| Crystal | Space group | System | Method | Remark | Result |
|---|---|---|---|---|---|
| YMo2Si2C | P4/mmm | - | DFT (PBEsol) | - | bulk modulus 189 GPa |
| TiV2Ga4 | I4/mmm | - | SevenNet-l3i5 (machine-learned potential) | without LO-TO splitting | highest zone-center phonon frequency 360 cm-1 |
| Mg4YSc3Ir2 | Amm2 | -0.75% (010) biaxial strain | DFT (r2SCAN) | - | computed band gap 0.00 eV |
| HfTaTi2N4 | I4/mmm | - | PET-OMAD-S (machine-learned potential) | - | elastic constant C44 89.45 GPa; Poisson's ratio (Hill average) 0.288; longitudinal speed of sound in a polycrystal 6.681 km/s; transverse speed of sound in a polycrystal 3.643 km/s; elastic Debye temperature 558.2 K |
| TiPd7 | I4/mmm | -1.2% (100) biaxial strain | DFT (PBEsol) | - | volume 14.4 Å³/atom |
| BaCaNi | P2_1/m | ε_[100] = +2%, uniaxial | DFT (PBEsol) | - | lowest optical phonon at the zone centre (negative if imaginary) 49.95 cm⁻¹ |
| Ba2AuSb | R-3m | - | DD-RSH-CAM | - | computed band gap 0.87 eV |
| ordered BaSe0.5Te0.5 | P4/mmm | - | DFT (PBEsol) | - | lowest optical phonon at the zone centre (negative if imaginary) 44.69 cm⁻¹; mean lattice thermal conductivity at 300 K 3.490 W/(m K); lattice thermal conductivity across the c axis at 300 K 3.610 W/(m K); lattice thermal conductivity along the c axis at 300 K 3.250 W/(m K); mean lattice thermal conductivity at 300 K with a single isotope of each element 3.532 W/(m K) |
| MgNi2In | P6_3/mmc | - | DFT (r2SCAN) | - | phonon-limited resistivity at 300 K 11.7 μΩ cm |
| Al2AsSb | Pmn21 | - | DFT (r2SCAN) | - | lowest optical phonon at the zone centre (negative if imaginary) 52.06 cm⁻¹; mean lattice thermal conductivity at 300 K 36.42 W/(m K); mean lattice thermal conductivity at 300 K with a single isotope of each element 37.22 W/(m K) |
| Nb2Pd | P4/nmm | lattice parameters set to V2Pd values | DFT (PBEsol) | - | density of states within about 0.2 eV of the Fermi level 0.705 states/eV per atom; Drude plasma energy (mean over directions) 6.020 eV; Drude plasma energy (in the basal plane) 6.295 eV; Drude plasma energy (along c) 5.428 eV; resistivity times mean free path, ρλ (mean over directions) 7.526 10⁻¹⁶ Ω m²; resistivity times mean free path, ρλ (in the basal plane) 6.769 10⁻¹⁶ Ω m² |
| Na4ZnAs2 | R-3m | -1.6% biaxial strain in the (0001) plane | AK13 | - | computed band gap 2.63 eV |